First-principles data

r2SCAN run on AgCsSeF6 [P312, trigonal] finished: formation energy from the elements = -1.91 eV per atom
LDA run on Ca3Cu2 [P-3m1] finished: formation energy from the elements = 0.00 eV per atom